First-principles data

According to CCSD(T)//ωB97X-D3(BJ), the gas-phase dissociative electron attachment e⁻ + InCl(NMe2) → InCl + NMe2⁻ (remark: not checked against measurements) has a thermochemical threshold energy at 0 K of -0.02 eV. According to B2GP-PLYP-D3(BJ)//ωB97X-D3(BJ), the reaction MoHF3(g) + e⁻ → MoF3(g) + H⁻(g) (remark: not checked against measurements) has a thermochemical threshold energy at 0 K of 1.87 eV. At the ωB97M-V//ωB97X-D3(BJ) level, the gas-phase dissociative electron attachment e⁻ + [LiCl]2 → LiCl⁻ + LiCl (remark: not checked against measurements) shows a thermochemical threshold energy at 0 K of 1.70 eV. According to CCSD(T)//ωB97X-D3(BJ), the gas-phase dissociative electron attachment e⁻ + SiH3(NMe2) → SiH2(NMe2) + H⁻ (remark: not checked against measurements) has a thermochemical threshold energy at 0 K of 3.06 eV. At the r²SCAN-D4//ωB97X-D3(BJ) level, the gas-phase dissociative electron attachment e⁻ + BMe2(OSiMe3) → BMe(OSiMe3) + CH3⁻ (remark: not checked against measurements) shows a thermochemical threshold energy at 0 K of 4.11 eV. At the PBE0-D3(BJ)//ωB97X-D3(BJ) level, dissociative ionization of gaseous MoH(CO)2 by electron impact to give MoH(CO) + CO⁺ + 2 e⁻ (remark: not checked against measurements) shows a thermochemical threshold energy at 0 K of 15.88 eV. At the B2GP-PLYP-D3(BJ)//ωB97X-D3(BJ) level, the gas-phase ion-pair formation e⁻ + LaCl3(PH3) → LaCl2(PH3)⁺ + Cl⁻ + e⁻ (remark: not checked against measurements) shows a thermochemical threshold energy at 0 K of 7.29 eV. At the CCSD(T)//ωB97X-D3(BJ) level, the gas-phase ion-pair formation e⁻ + RuH2(CO)3 → RuH2(CO)2⁻ + CO⁺ + e⁻ (remark: not checked against measurements) shows a thermochemical threshold energy at 0 K of 14.08 eV. According to r²SCAN-D4//ωB97X-D3(BJ), the reaction RuO2Br2(g) + e⁻ → RuOBr2(g) + O⁻(g) (remark: not checked against measurements; a ground state's spin is unsure) has a thermochemical threshold energy at 0 K of 2.86 eV. At the r²SCAN-D4//ωB97X-D3(BJ) level, the reaction BF(NH2)(g) + e⁻ → BF(g) + NH2⁻(g) (remark: not checked against measurements) shows a thermochemical threshold energy at 0 K of 3.11 eV. According to B2GP-PLYP-D3(BJ)//ωB97X-D3(BJ), the fragmentation of an isolated TaF5(CO) molecule into TaF5⁻ and CO upon electron attachment (remark: not checked against measurements) has a thermochemical threshold energy at 0 K of -0.66 eV. According to ωB97M-V//ωB97X-D3(BJ), the gas-phase dissociative electron attachment e⁻ + ZnEt(OSiMe3) → Zn(OSiMe3) + C2H5⁻ (remark: not checked against measurements) has a thermochemical threshold energy at 0 K of 3.26 eV. At the B2GP-PLYP-D3(BJ)//ωB97X-D3(BJ) level, the gas-phase electron-impact dissociative ionization CHFBr + e⁻ → H⁺ + CFBr + 2e⁻ (remark: not checked against measurements) shows a thermochemical threshold energy at 0 K of 16.88 eV. At the ωB97M-V//ωB97X-D3(BJ) level, dissociative ionization of gas-phase GeH3I by electron impact to give GeH2I⁺ + H + 2e⁻ (remark: not checked against measurements) shows a thermochemical threshold energy at 0 K of 11.09 eV. According to PBE0-D3(BJ)//ωB97X-D3(BJ), the gas-phase dissociative ionization e⁻ + NiCl2(NMe3) → NiCl2 + NMe3⁺ + 2 e⁻ (remark: not checked against measurements) has a thermochemical threshold energy at 0 K of 8.92 eV. According to PBE0-D3(BJ)//ωB97X-D3(BJ), the Y⁺ + O⁻ ion-pair channel in gas-phase electron–YO collisions (remark: not checked against measurements; a ground state's spin is unsure) has a thermochemical threshold energy at 0 K of 12.01 eV. At the r²SCAN-D4//ωB97X-D3(BJ) level, dissociative ionization of gas-phase BH2F by electron impact to give BH2⁺ + F + 2e⁻ (remark: not checked against measurements) shows a thermochemical threshold energy at 0 K of 15.66 eV. At the r²SCAN-D4//ωB97X-D3(BJ) level, the gas-phase electron-impact dissociative ionization SiHCl + e⁻ → H⁺ + SiCl + 2e⁻ (remark: not checked against measurements) shows a thermochemical threshold energy at 0 K of 16.57 eV. According to ωB97M-V//ωB97X-D3(BJ), the gas-phase dissociative ionization e⁻ + HfHF → HfF + H⁺ + 2 e⁻ (remark: not checked against measurements; spin-contaminated) has a thermochemical threshold energy at 0 K of 16.09 eV. According to r²SCAN-D4//ωB97X-D3(BJ), the gas-phase dissociative ionization e⁻ + GeH(NMe2)2 → Ge(NMe2)2 + H⁺ + 2 e⁻ (remark: not checked against measurements) has a thermochemical threshold energy at 0 K of 15.05 eV. According to r²SCAN-D4//ωB97X-D3(BJ), the gas-phase ion-pair formation e⁻ + pyrazole → C3H3N2⁺ (SMILES C1=C[N]N=C1) + H⁻ + e⁻ (remark: not checked against measurements) has a thermochemical threshold energy at 0 K of 13.18 eV. At the B2GP-PLYP-D3(BJ)//ωB97X-D3(BJ) level, the gas-phase dissociative ionization e⁻ + Hf(NMe2)2(OEt) → Hf(NMe2)(OEt)⁺ + NMe2 + 2 e⁻ (remark: not checked against measurements) shows a thermochemical threshold energy at 0 K of 9.55 eV. According to r²SCAN-D4//ωB97X-D3(BJ), dissociative ionization of gas-phase ZnHBr by electron impact to give ZnH⁺ + Br + 2e⁻ (remark: not checked against measurements) has a thermochemical threshold energy at 0 K of 12.18 eV. At the ωB97M-V//ωB97X-D3(BJ) level, the polar dissociation of an isolated MnO2Cl molecule to MnO2⁺ and Cl⁻ by electron impact (remark: not checked against measurements; the double hybrid and the other functionals disagree; a ground state's spin is unsure) shows a thermochemical threshold energy at 0 K of 9.82 eV. According to CCSD(T)//ωB97X-D3(BJ), the gas-phase ion-pair formation e⁻ + Co(acac) → Co⁺ + acac⁻ + e⁻ (acac: acetylacetonato) (remark: not checked against measurements) has a thermochemical threshold energy at 0 K of 8.74 eV. At the PBE0-D3(BJ)//ωB97X-D3(BJ) level, gas-phase negative ion formation via e⁻ + LaCl3(PH3) → LaCl2(PH3)⁻ + Cl (remark: not checked against measurements; a ground state's spin is unsure) shows a thermochemical threshold energy at 0 K of 4.28 eV. At the B2GP-PLYP-D3(BJ)//ωB97X-D3(BJ) level, the gas-phase dissociative ionization e⁻ + Hf(OH)2 → Hf(OH) + OH⁺ + 2 e⁻ (remark: not checked against measurements) shows a thermochemical threshold energy at 0 K of 18.61 eV. According to ωB97M-V//ωB97X-D3(BJ), the gas-phase ion-pair formation e⁻ + SiCl2(NEt2) → SiCl2⁻ + NEt2⁺ (rearranged) + e⁻ (remark: not checked against measurements) has a thermochemical threshold energy at 0 K of 6.11 eV. According to B2GP-PLYP-D3(BJ)//ωB97X-D3(BJ), the gas-phase ion-pair formation e⁻ + P(O)H → PO⁺ + H⁻ + e⁻ (remark: not checked against measurements) has a thermochemical threshold energy at 0 K of 10.55 eV. At the ωB97M-V//ωB97X-D3(BJ) level, the gas-phase dissociative electron attachment e⁻ + FeCpH → FeCp⁻ + H (remark: not checked against measurements) shows a thermochemical threshold energy at 0 K of 2.41 eV. According to B2GP-PLYP-D3(BJ)//ωB97X-D3(BJ), the gas-phase dissociative electron attachment e⁻ + MoO2(OiPr) → MoO(OiPr)⁻ + O (remark: not checked against measurements) has a thermochemical threshold energy at 0 K of 5.66 eV. At the PBE0-D3(BJ)//ωB97X-D3(BJ) level, the gas-phase dissociative electron attachment e⁻ + Mo(NtBu) → Mo + NtBu⁻ (remark: not checked against measurements; a ground state's spin is unsure) shows a thermochemical threshold energy at 0 K of 2.77 eV.